Within DFT (PBEsol), C14 TaMn2 (-2% biaxial strain in the (10-10) plane) (remark: doubtful) is found to have a maximum atom-resolved spin moment of 0.000 μB.